Computed values

zinc-blende indium(III) phosphide (F-43m), defect pair of a P monovacancy and N replacing P, charge -1, atom: N with 4 In at 2.22 to 2.28 Å, part of the defect by HSE06 ΔSCF on r2SCAN geometries (remark: such values missed their lab check; one k-point can split like atoms by about 0.3 eV) => N 1s core-level shift with respect to N_P in the 0 charge state -0.51 eV
Si3N4/Al0.25Ga0.75N (polar faces), N atom (bonded to 1 H at 1.03 Å, 2 Si at 1.84 to 2.10 Å and 1 Ga at 2.03 Å; 3.4 Å from the defect's centre; 1.3 Å into the amorphous Si3N4 from the interface at the metal face (0001) of Al0.25Ga0.75N) at a Ga dangling bond (backed by three N) (charge -1; 0.5 Å into the Al0.25Ga0.75N from the interface at the metal face (0001) of Al0.25Ga0.75N) in a stack by PBEsol ΔSCF on HSE06 geometries (remark: atoms' shifts narrowly missed their lab check; one small model of the interface; the defect has rebonded away from its first site) => defect-induced shift in the N 1s binding energy of the same atom -1.02 eV, N 1s initial-state shift referenced to the same atom without the defect -0.90 eV, final-state contribution to the N 1s core-level shift relative to the same atom without the defect -0.12 eV
bare InAs(110), N atom (in C6H18HfN3; bonded to 2 C and Hf; one of 3 alike) of the adsorbed product of the step Hf(NMe2)4 → Hf(NMe2)3* + NMe2*, coverage 0.64 per nm² by HSE06 ΔSCF on r2SCAN+rVV10 geometries (remark: not checked against measurements; the product may have lower forms) => N 1s XPS peak shift in binding energy, with N bonded to 2 C and one Hf in vapor-phase Hf(NMe2)4 set to zero -0.20 eV
Al2O3-covered Al0.25Ga0.75N(0001), N atom (bonded to 2 Al at 1.92 to 1.99 Å and 2 Ga at 1.94 to 1.96 Å; 3.2 Å from the defect's centre; 0.8 Å into the Al0.25Ga0.75N from the interface at the N face (000-1) of Al0.25Ga0.75N) at an N dangling bond (backed by three Ga) with O in place of the N (charge 0; 1.2 Å into the Al0.25Ga0.75N from the interface at the N face (000-1) of Al0.25Ga0.75N) in a stack by HSE06 ΔSCF (remark: atoms' shifts narrowly missed their lab check; one small model of the interface; the glass has partly ordered) => ΔE_B(N 1s) with respect to the mean E_B inside the Al0.25Ga0.75N without the defect 0.05 eV
OH-terminated amorphous InGaZnO4 (6.9 OH nm⁻²), N atom (in C6H19N3OTa; bonded to 2 C and Ta; one of 2 alike) of the adsorbed product of the step O-Ta(NMe2)4* + H2O → O-Ta(NMe2)3(OH)* + HNMe2 (earlier: Ta(NMe2)5 binds at O-H and loses NMe2 as HNMe2), coverage 0.86 per nm² by r2SCAN ΔSCF on r2SCAN+rVV10 geometries (remark: not checked against measurements; one small patch, and a learned potential made the glass; the surface is metastable, as it has a lower form; the product may have lower forms) => N 1s core-level shift referenced to N with 2 C neighbours and one Ta neighbour in Ta(NMe2)5 vapour, averaged over 5 such atoms -0.19 eV, initial-state N 1s binding energy shift vs. N bonded to 2 C and Ta in gas-phase Ta(NMe2)5, mean of 5 such atoms 0.57 eV, core-hole screening contribution to the nitrogen 1s shift relative to N bonded to 2 C and Ta in gaseous Ta(NMe2)5, mean of 5 such atoms -0.76 eV
Si(111) with an overlayer of Si3N4, N atom (bonded to 1 H at 1.01 Å and 2 Si at 1.68 to 1.72 Å; 3.2 Å from the defect's centre; 5.0 Å into the amorphous Si3N4 from the other interface) at an N vacancy (charge +1; 4.2 Å into the amorphous Si3N4 from the interface) in a stack by r2SCAN ΔSCF on HSE06 geometries (remark: atoms' shifts narrowly missed their lab check; one small model of the interface; atoms move off their sites) => N 1s core-level shift with respect to the mean binding energy in the interior of a-Si3N4 without the defect 0.52 eV
MgO (Fm-3m), Al on Mg's site next to N on O's site, charge 0, atom: N with 1 Al at 1.90 Å and 5 Mg at 2.07 to 2.14 Å, part of the defect by HSE06 ΔSCF on r2SCAN geometries (remark: such values missed their lab check) => N 1s core-level shift with respect to N_O in the -1 charge state 1.01 eV
Si2N2O on Si(001), N atom (bonded to 3 Si at 1.69 to 1.78 Å; 4.3 Å from the defect's centre; 1.7 Å into the amorphous Si2N2O from the interface) at an N vacancy (charge +1; 0.7 Å into the amorphous Si2N2O from the interface) in a stack by PBEsol ΔSCF on HSE06 geometries (remark: atoms' shifts narrowly missed their lab check; one small model of the interface; atoms move off their sites; not converged with the cell's size) => defect-induced shift in the N 1s binding energy of the same atom 0.00 eV, N 1s initial-state shift referenced to the same atom without the defect 0.17 eV
bare Ru(0001) surface, N atom (in C8H24N4Ta; bonded to 2 C and Ta) of the adsorbed product of the step Ta(NMe2)5 → Ta(NMe2)4* + NMe2*, coverage 0.99 per nm² by RPBE ΔSCF on r2SCAN+rVV10 geometries (remark: not checked against measurements; the product may have lower forms; the hole is probably overscreened in this small cell; a charge-transfer final state, so the main line may lie higher) => core-level N 1s binding-energy shift (relative to N bonded to 2 C and Ta in gaseous Ta(NMe2)5, a mean over 5 such atoms, after adding the adsorbate-free surface's work function) 0.24 eV
pristine (101) facet of anatase TiO2, N atom (in C8H24N4Ta; bonded to 2 C and Ta) of the adsorbed product of the step Ta(NMe2)5 → Ta(NMe2)4* + NMe2*, coverage 0.86 per nm² by PBEsol ΔSCF on r2SCAN+rVV10 geometries (remark: not checked against measurements; the product may have lower forms) => N 1s core-level shift referenced to N with 2 C neighbours and one Ta neighbour in Ta(NMe2)5 vapour, averaged over 5 such atoms 1.03 eV
wurtzite aluminum nitride, defect pair of an Al monovacancy and Zr replacing Al, charge -2, atom: N with 2 Al at 1.80 Å and 1 Zr at 1.93 Å, 1.9 Å from the defect by HSE06 ΔSCF on r2SCAN geometries (remark: such values missed their lab check) => N 1s core-level binding energy shift from the defect-free crystal -2.08 eV
CoSi2(111) (bare, Si-Co-Si termination), N atom (bonded to 2 C and Ta; N-C 1.45 to 1.46 Å, N-Ta 1.98 Å) of intact adsorbed Ta(NMe2)5, coverage 0.91 per nm² by r2SCAN ΔSCF on r2SCAN+rVV10 geometries (remark: not checked against measurements; at best metastable, as a reacted form is lower; the hole is probably overscreened in this small cell; a charge-transfer final state, so the main line may lie higher) => core-level N 1s binding-energy shift (relative to N bonded to 2 C and Ta in gaseous Ta(NMe2)5, a mean over 5 such atoms, after adding the adsorbate-free surface's work function) 1.55 eV, final-state (screening) part of the N 1s shift (relative to N bonded to 2 C and Ta in gaseous Ta(NMe2)5, a mean over 5 such atoms, after adding the adsorbate-free surface's work function) -1.16 eV